1. hexagonal Ru3Rh [No. 194]: PBEsol G-modulus 204 GPa, modulus of elasticity in tension 508 GPa
2. TiCrPt4 [Pmmm]: PBEsol highest magnetic moment on any atom 2.12 μ_B, magnetisation μ0M 0.00 T, magnitude of the spin polarisation of the Fermi-level density of states 0.00 %, min(E_non-FM) − EFM -160 meV per magnetic atom
3. orthorhombic NaFeGe [No. 59]: r2SCAN G-modulus 21 GPa, modulus of elasticity in tension 52 GPa
4. hexagonal NaBaTaReO6 [No. 186]: HSE06 highest magnetic moment on any atom 1.18 μ_B, magnetisation μ0M 0.00 T
5. trigonal YGeRuO6 [No. 163]: HSE06 calculated bandgap energy 2.50 eV
6. monoclinic SnP2S7 [No. 13]: r2SCAN+rVV10 volume per atom 24.9 Å³/atom
7. hexagonal ScCuSi [No. 189], (21-31) slab: r2SCAN surface energy per unit area 1.75 J/m^2
8. orthorhombic NiVTe2 [No. 53]: r2SCAN+rVV10 ρ 6.92 g/cm^3, ΔE vs. competing phases 13 meV/atom, cohesive energy 4.12 eV per atom, DOS at the Fermi level 0.21 per eV per atom
9. trigonal WNi3Cu2 [No. 164]: r2SCAN net magnetic moment μ 0.00 Bohr magnetons per atom
10. tetragonal MgZnTe2 [No. 122]: r2SCAN formation enthalpy -0.80 eV per atom
11. orthorhombic Sr2YAlO5 [No. 62]: r2SCAN net magnetic moment μ 0.00 Bohr magnetons per atom
12. hexagonal CuGaP [No. 194]: r2SCAN+rVV10 net magnetic moment μ 0.00 Bohr magnetons per atom
13. rhombohedral MgZr2SnO6 [No. 148]: r2SCAN+rVV10 volume per atom 14.4 Å³/atom
14. monoclinic Sr2O(SO4) [No. 12]: r2SCAN ρ 3.87 g/cm^3, cohesive energy 5.08 eV per atom
15. triclinic Cu2RhO2F [No. 2]: r2SCAN (remark: the magnetic order is undecided) net magnetic moment μ 0.04 Bohr magnetons per atom
16. cubic ZrNi4Ag [No. 216]: r2SCAN K0 189 GPa